[r2SCAN] TaCu3Zn2 [P4/mmm]: ΔH_f = -0.05 eV atom⁻¹
[r2SCAN] GaMg3Ba2Ge4 [No. 115]: ΔH_f = -0.48 eV atom⁻¹
[r2SCAN] Pu2PaMnO8 [No. 2]: ΔH_f = -3.29 eV atom⁻¹
[r2SCAN] AgMn4Hf5 [No. 123]: ΔH_f = -0.02 eV atom⁻¹
[r2SCAN+rVV10] ordered InTe0.5Se0.5 [No. 141]: ΔH_f = -0.46 eV atom⁻¹
[r2SCAN] MnZr3Sc3Te2 [No. 189]: ΔH_f = -0.56 eV atom⁻¹
[r2SCAN] MgZn5Ga6 [P2/m]: ΔH_f = 0.06 eV atom⁻¹
[r2SCAN] Sn2CdMgLi4 [No. 115]: ΔH_f = -0.38 eV atom⁻¹